DFT results

Fd-3m NdMg2(111) on P63/mmc C(0001) | r²SCAN+rVV10 | work per unit area to separate the interface into two free surfaces: 0.92 J/m^2 | shortest distance across the interface: 2.58 Å | Φ(NdMg₂) − Φ(C): -1.01 eV
CoPt(101) (P4/mmm)/NbBO₄(110) (I4₁/amd) stack | r²SCAN+rVV10 (remark: this method failed a lab check: work of separation) | work per unit area to separate the interface into two free surfaces: 1.40 J/m^2
Cu(001) on top of diamond-type C(111) | r²SCAN+rVV10 (remark: this method failed its lab check) | reversible work per unit area to separate the interface into two free surfaces: 1.43 J/m^2 | min(W_sep, 2γ_metal): 1.43 J/m^2 | equilibrium wetting angle θ_eq: 107 °; vs experimental value: Cu on C (graphite): work of adhesion = 0.315 J/m² (liquid metal, contact angle)
Pt(001) on top of O-terminated PdCoO₂(0001) | r²SCAN+rVV10 | reversible work per unit area to separate the interface into two free surfaces: 2.89 J/m^2 | min(W_sep, 2γ_metal): 2.89 J/m^2 | equilibrium wetting angle θ_eq: 81 ° | interfacial distance: 2.01 Å
Ag(111) on VN(110) (rock salt structure) | r²SCAN+rVV10 | reversible work per unit area to separate the interface into two free surfaces: 2.04 J/m^2 | min(W_sep, 2γ_metal): 2.04 J/m^2 | equilibrium wetting angle θ_eq: 49 ° | interfacial distance: 2.24 Å
ThGe(100) (Fm3̄m)/Mo₅Ge₃(100) (I4/mcm) stack | r²SCAN+rVV10 | work per unit area to separate the interface into two free surfaces: 2.05 J/m^2 | shortest distance across the interface: 2.47 Å | Φ(ThGe) − Φ(Mo₅Ge₃): -0.16 eV
ScSe(100) (Fm3̄m)/Mo(111) (Im3̄m) stack | r²SCAN+rVV10 | work per unit area to separate the interface into two free surfaces: 2.37 J/m^2 | shortest distance across the interface: 2.54 Å | Φ(ScSe) − Φ(Mo): -0.75 eV
Zr(0001) on top of YF₃(001) | r²SCAN+rVV10 (remark: this method failed a lab check: a work of adhesion's change between two substrates) | reversible work per unit area to separate the interface into two free surfaces: 1.26 J/m^2 | min(W_sep, 2γ_metal): 1.26 J/m^2 | equilibrium wetting angle θ_eq: 111 °